Simulation summary

rhombohedral Si3Ge6C in R3m, rhombohedral, +2% uniaxial strain along [0001]
functional: r²SCAN
density of states within about 0.2 eV of the Fermi energy: 0.052 states/eV per atom
energy relative to the unstrained structure: 4.551 meV/atom
stress along the uniaxial loading direction (positive for tension): 3.711 GPa

Pt3Au in Cmmm
functional: GGA-PBEsol
density of states within about 0.2 eV of the Fermi energy: 1.177 states/eV per atom
mean Fermi speed: 3.919 10⁵ m/s